At the DFT (r2SCAN) level, an H atom (of a hydroxyl; nearest O at 0.987 and 1.56 Å; its O has Ga at 1.99 Å (which has 6 O), In at 2.13 Å (4 O)) at interstitial H (charge -1; as a hydroxyl; nearest metals Ga at 2.7 Å, Ga at 2.7 Å, In at 2.8 Å, In at 2.8 Å and Ga at 3.2 Å) in a-InGaO (In:Ga = 3:1) (remark: such values missed their lab check, which had only other elements; a learned potential made the glass; metals trap two of the electrons, and in HSE06 such forms are almost never as stable as charge +1; includes a lasting rearrangement of the glass) shows a NQCC C_Q for ²H of 0.213 MHz and an electric field gradient asymmetry parameter of 0.09.